First-principles data

Formula, Symmetry, Method, Result
C16H8I2N2O2, P21/c, r2SCAN+rVV10, closest H–N contact distance 1.02 Å; closest C–H contact distance 1.08 Å; closest C–O contact distance 1.23 Å; shortest C–C bond length 1.36 Å; closest C–I contact distance 2.10 Å
MnPd7P2, "I4/mmm, tetragonal", r2SCAN, closest Pd–P contact distance 2.36 Å; closest Mn–Pd contact distance 2.79 Å